According to r²SCAN+U, monoclinic CoCaTeO5 (space group C2/c, #15) has a ΔHf of -1.87 eV/atom.
According to r²SCAN+U, NiTh(PO4)2 (space group P-3m1) has a ΔHf of -2.78 eV/atom.
According to r²SCAN, tetragonal Al3AgSc4 (space group P4/mmm, #123) has a ΔHf of -0.42 eV/atom.
According to r²SCAN, orthorhombic Pd3Ca2As5 (space group Ibam, #72) has a ΔHf of -0.66 eV/atom.
According to r²SCAN, rhombohedral CuPt2Mg4 (space group R-3m, #166) has a ΔHf of -0.61 eV/atom.
According to r²SCAN+rVV10, Gd2YTe4 (space group P2/m) has a ΔHf of -1.66 eV/atom.
At the r²SCAN+rVV10 level, monoclinic PtRaCl5 (space group C2/c, #15) shows a ΔHf of -1.66 eV/atom.
At the r²SCAN level, Rb2ZnO2 (space group P21/c) shows a ΔHf of -1.43 eV/atom.
At the r²SCAN+rVV10 level, rhombohedral Ir2Ac4S (space group R-3m, #166) shows a ΔHf of -1.13 eV/atom.
According to r²SCAN+U, orthorhombic PuCsF4 (space group Pnma, #62) has a ΔHf of -3.79 eV/atom.
According to r²SCAN, rhombohedral InMg2Y2 (space group R-3m, #166) has a ΔHf of -0.27 eV/atom.
At the r²SCAN level, Ca2NiCu3 (space group P63/mmc) shows a ΔHf of -0.08 eV/atom.